First-principles data

Within r2SCAN+rVV10, Ag substituting for Ni in Ti2Ni in Fd-3m (1 in 8) is found to have a density of states within about 0.4 eV of the Fermi level of 1.197 states/eV per atom. Within SCAN+rVV10, monoclinic Nb<sub>9</sub>SeS<sub>8</sub> in No. 9 (middle pair) is found to have a density of states within about 0.4 eV of the Fermi level of 0.592 states/eV per atom. Within DFT (LDA), rhombohedral ordered RbAu<sub>3</sub>Sn<sub>0.5</sub>Si<sub>0.5</sub> in No. 160 is found to have a density of states within about 0.4 eV of the Fermi level of 0.205 states/eV per atom. Within BEEF-vdW, a substitutional silver impurity at the platinum site (next to 4 Mg and 8 Pt) in orthorhombic MgPt<sub>3</sub> in No. 65 (2.78% Ag) is found to have a density of states within about 0.4 eV of the Fermi level of 0.646 states/eV per atom. A neutral As-on-Rh antisite (12-fold site) in SrRh6As4 in P-6m2 (33-atom cell) was studied in DFT-r2SCAN, where its density of states within about 0.4 eV of the Fermi level equals 0.460 states/eV per atom. A neutral vacancy on the tantalum sublattice in monoclinic HfTa<sub>2</sub>SnSe<sub>8</sub> in No. 10 (36-atom cell) was studied in HISS, where its density of states within about 0.4 eV of the Fermi level equals 0.107 states/eV per atom. Within DFT-PBEsol, Sc substituting for Ti in TiWCoPt in Pmmm (1 in 8) is found to have a density of states within about 0.4 eV of the Fermi level of 0.890 states/eV per atom. Mn4FeRu3Ni4Ga4 in P-43m was studied in DFT-r2SCAN, where its density of states within about 0.4 eV of the Fermi level equals 0.515 states/eV per atom, its spin polarisation near the Fermi level equals 62.17 %, its largest spin moment on one atom equals 3.430 μB, its orbital moment of the most magnetic element equals 0.026 μB and its energy of mixing from MnRuNiGa and MnFeNiGa in the F-43m structure equals -1.642 meV/atom. Within HSE12s, Se substituting for S (next to 6 Y) in SrY2S3 in P-3m1 (1 in 12) is found to have a density of states within about 0.4 eV of the Fermi level of 0.278 states/eV per atom. Within DFT-HSE06, neutral nitrogen in an interstitial position in tetragonal HfPd<sub>9</sub>Bi<sub>2</sub> in No. 123 (24-atom cell) is found to have a density of states within about 0.4 eV of the Fermi level of 0.348 states/eV per atom. hexagonal Ti<sub>3</sub>Ir<sub>2</sub>NiSi<sub>3</sub> in No. 189 was studied in optB86b-vdW, where its density of states within about 0.4 eV of the Fermi level equals 0.688 states/eV per atom. A neutral tellurium-on-selenium antisite defect (site 3 of 7) in monoclinic ordered PtSe<sub>1.4</sub>Te<sub>0.6</sub> in No. 8 (45-atom cell) was studied in DFT-r2SCAN, where its density of states within about 0.4 eV of the Fermi level equals 0.299 states/eV per atom.